Fm-3m Rh2P(100) on P4mm BaTiO3(100)
functional: r2SCAN+rVV10
shortest film–substrate distance: 2.08 angstrom
interface dipole (ID): -0.416 eV

CdS<sub>1−x</sub>Te<sub>x</sub> (x = 0.5625)/CdSe<sub>1−x</sub>Te<sub>x</sub> (x = 0.1875) interface grown on Hg<sub>0.4375</sub>Zn<sub>0.5625</sub>Te(001)
functional: HSE06+SOC
conduction band offset (CdSe<sub>0.8125</sub>Te<sub>0.1875</sub> relative to CdS<sub>0.4375</sub>Te<sub>0.5625</sub>): -0.235 eV
valence band offset (CdS<sub>0.4375</sub>Te<sub>0.5625</sub> relative to CdSe<sub>0.8125</sub>Te<sub>0.1875</sub>): 0.152 eV
computed band gap E<sub>g</sub> of CdS<sub>0.4375</sub>Te<sub>0.5625</sub>: 1.26 eV
computed band gap E<sub>g</sub> of CdSe<sub>0.8125</sub>Te<sub>0.1875</sub>: 1.17 eV

tetragonal GeO<sub>2</sub> (100)/BaO (100) heterointerface, lattice match 2
functional: r2SCAN+rVV10 with HSE06 band edges
valence band offset (GeO<sub>2</sub> relative to BaO): -3.77 eV
conduction band offset (GeO<sub>2</sub> relative to BaO): -3.24 eV

P4/mmm TiAl(101) on Fm-3m CaSe(100), fit 2
functional: r2SCAN+rVV10
remark: this method failed a lab check: work of separation
work of interfacial separation: 0.865 J/m^2

Mn<sub>6</sub>GeSi (No. 123)
functional: r2SCAN
formation energy from the elements: -0.2 eV/atom

Pm-3m TbHg(110) on P-3m1 CaMg2As2(0001)
functional: r2SCAN+rVV10
remark: this method failed a lab check: work of separation
work of interfacial separation: 1.29 J/m^2

Al0.125Ga0.875N/In0.1875Al0.8125N on GaN(10−10)
functional: HSE06+SOC
conduction band offset (In<sub>0.1875</sub>Al<sub>0.8125</sub>N relative to Al<sub>0.125</sub>Ga<sub>0.875</sub>N): 0.0895 eV
computed band gap E<sub>g</sub> of Al<sub>0.125</sub>Ga<sub>0.875</sub>N: 3.42 eV
computed band gap E<sub>g</sub> of In<sub>0.1875</sub>Al<sub>0.8125</sub>N: 3.59 eV

Pt (100)/Fe<sub>4</sub>N (100) junction, lattice match 2
functional: r2SCAN+rVV10
work of interfacial separation: 6.39 J/m^2
shortest film–substrate distance: 2.61 angstrom
Φ(Pt) − Φ(Fe<sub>4</sub>N): 1.70 eV